Computed values

## tetragonal Y₂SiSe (I4₁/amd), (001) face, 8.6 Å slab
r2SCAN+SOC results
density of states within about 0.2 eV of the Fermi level: 0.111 states/eV per atom

## orthorhombic Sn₂Au₂CuAg (Cmme), (110) face, 10.6 Å slab
DFT (r2SCAN) results
density of states within about 0.2 eV of the Fermi level: 0.343 states/eV per atom